Computed values

We ran TASK on N on O's site near the interface of amorphous Al2O3 on bixbyite In2O3(001) (2.5 Å into the bixbyite In2O3 from interface 1) (remark: one site in one model; includes a wider rearrangement of the stack; an unsure charge correction; the same calculation in HSE06 missed its lab check) and found that its transition level above valence band of bixbyite In2O3 (+5/+4) is 0.38 eV and its transition level above valence band of bixbyite In2O3 (+4/0) is 0.85 eV.